First-principles data

| formula | case | method | remark | stable charge state at the a-Al₂O₃ VBM [e] | stable charge state at the CBM of amorphous Al₂O₃ [e] |
|---|---|---|---|---|---|
| O vacancy with added F near the amorphous Al₂O₃/amorphous SiO₂ interface | 2.1 Å from interface 1 on the amorphous Al₂O₃ side | DFT (r2SCAN) | one site in one model; shallow levels aren't counted; includes a wider rearrangement of the stack | 1 | -1 |